First-principles data

When the (201) surface of CuAsTe (Pnma) is calculated with r2SCAN+rVV10 (remark: perhaps lowered by a distortion), the surface energy is 0.5 J/m². We ran r2SCAN+rVV10 on Ca2Bi (112) (#139) and found that its surface energy is 0.8 J/m².